According to HISS, orthorhombic SrHOI (110) in No. 62 (thickness t = 9.2 Å) has a calculated band gap of 4.84 eV.
According to HSE06, the (110) surface of MnAuAg in I4mm (4.7 Å film) has a calculated band gap of 0.00 eV.
Experimentally, bulk PtCu3 (disordered fcc (A1), Fm-3m) has a band gap of 0 eV (metallic, no gap). According to HSE06, tetragonal PtCu3 (100) in No. 139 (thickness t = 3.7 Å) has a calculated band gap of 0.00 eV.
At the r²SCAN level, orthorhombic CdHg2SeTe2 (010) in No. 36 (thickness t = 11.7 Å) shows a calculated band gap of 0.91 eV.
According to HSE06, monoclinic Mg2CdO3 in No. 10 has a calculated band gap of 3.15 eV.
According to PBEsol+DMFT, triclinic MnFe2PtPd2 in No. 2 has a calculated band gap of 0.00 eV.
At the HISS level, tetragonal K2OsO2Cl4 (101) in No. 139 (thickness t = 5.4 Å) (remark: doubtful: the cells may differ in a second way, such as a distortion that only some of them made, so their differences needn't come from the stated change) shows a calculated band gap of 4.20 eV.
According to HSEsol, monoclinic CuBi3O6 (110) in No. 10 (thickness t = 9.5 Å) has a calculated band gap of 1.29 eV.
At the GFN1-xTB (tight binding) level, Ti3NbS8 in P-3m1 (remark: doubtful: it relaxed to a cell whose proportions differ from the given one's by over 8%) shows a calculated band gap of 0.00 eV.
At the LDA+U level, cubic CsRbCdNiF6 in No. 216 (remark: not the ground state) shows a calculated band gap of 3.67 eV.
According to HSE06, Ba6MgPbO2 in Fm-3m has a calculated band gap of 0.00 eV.
At the HISS level, tetragonal NaHgPS4 (100) in No. 82 (thickness t = 12.7 Å) (remark: doubtful: the cells may differ in a second way, such as a distortion that only some of them made, so their differences needn't come from the stated change) shows a calculated band gap of 3.84 eV.
At the HISS level, tetragonal ordered MgS0.8Se0.2 (100) in No. 139 (thickness t = 3.7 Å) shows a calculated band gap of 3.06 eV.
According to LDA, the (110) surface of AgBO2 in I-42d (8.2 Å film) has a calculated band gap of 1.35 eV.
According to HISS, orthorhombic ordered Cd0.5Hg0.5Se0.5Te0.5 (110) in No. 26 (thickness t = 7.7 Å) has a calculated band gap of 2.00 eV.
At the HSE06 level, monoclinic Ag9Cu (110) in No. 12 (thickness t = 11.2 Å) shows a calculated band gap of 0.00 eV.
At the HSE06 level, tetragonal Pt2Ni (001) in No. 139 (thickness t = 5.5 Å) shows a calculated band gap of 0.00 eV.
At the PBEsol level, a (100) film of YInGaN3 (around 11 Å in thickness, indices relative to the ordered structure's axes, outermost N exchanged for P) (remark: doubtful: the gap is so narrow that the bands may be crossed or inverted) shows a calculated band gap of 0.04 eV.
At the HSEsol level, the (100) surface of MgZn2Al2 in I4/mmm (5.8 Å film) shows a calculated band gap of 0.00 eV.
At the WC level, monoclinic TiNb4 in No. 12 shows a calculated band gap of 0.00 eV.
According to r²SCAN+D3(BJ), AgCd2GaO4 in I-42m has a calculated band gap of 0.00 eV.
At the PBEsol level, orthorhombic Sn2PbMg2Se2Te3 in No. 71 shows a calculated band gap of 0.38 eV.
At the HSE06 level, the (001) surface of Sc3SiSe2 in Immm (11.5 Å film) shows a calculated band gap of 0.00 eV.
At the r²SCAN+SOC level, WMoRuPt in Pmmm shows a calculated band gap of 0.00 eV.